Computed values

We ran r2SCAN+U on RuMnNa₂O₆ (P2₁/c, No. 14) and found that its magnetisation μ0M is 0.12 T and its spin polarization at the Fermi level is -77 %.

We ran r2SCAN+U on NpTi2O6 (C2/m) and found that its magnetisation μ0M is 0.31 T.

When AgPd₇ (Fm3̄m, No. 225) is calculated with r²SCAN, the magnetisation μ0M is 0.19 T and the spin polarization at the Fermi level is -36 %.

We ran r2SCAN+U+rVV10 on C2H20CuLi2N6O22P6 (P-1) and found that its magnetisation μ0M is 0.020 T.

We ran r²SCAN on apatite-type Os₃Ba₅O₁₅Cl and found that its magnetisation μ0M is 0.086 T.

We ran r2SCAN+U on RhNi₂Cu₃O₆ (C2/m, No. 12) and found that its magnetisation μ0M is 0.18 T and its spin polarization at the Fermi level is 100 %.

When Ni₁₀MgSc (Pmmm, No. 47) is calculated with r²SCAN, the magnetisation μ0M is 0.35 T and the spin polarization at the Fermi level is -56 %.

When ZnPt₈Rh₂ (C2/m, No. 12) is calculated with r²SCAN, the magnetisation μ0M is 0.12 T and the spin polarization at the Fermi level is 10 %.

When TaNi9Ga2 (P4/mmm) is calculated with r²SCAN, the magnetisation μ0M is 0.070 T and the spin polarization at the Fermi level is -74 %.

When Pu₂MgTl₃S₆ (C2/m, No. 12) is calculated with r2SCAN+rVV10, the magnetisation μ0M is 0.35 T and the spin polarization at the Fermi level is 100 %.

We ran r2SCAN+rVV10 on Ag2CoV2Te6 (C2/m) and found that its magnetisation μ0M is 0.16 T and its spin polarization at the Fermi level is 34 %.

We ran r²SCAN on KO2 (P21/c) and found that its magnetisation μ0M is 0.23 T.

We ran r2SCAN+rVV10 on EuFrSiS₄ (P2₁2₁2₁, No. 19) and found that its magnetisation μ0M is 0.36 T.

When Rb4Np3O10 (I4/mmm) is calculated with r2SCAN+U, the magnetisation μ0M is 0.20 T and the spin polarization at the Fermi level is 100 %.

We ran r2SCAN+U on PuCs₂Br₄F₂ (P1̄, No. 2) and found that its magnetisation μ0M is 0.15 T.

When AgRuTaO6 (P312) is calculated with r²SCAN, the magnetisation μ0M is 0.21 T and the spin polarization at the Fermi level is 97 %.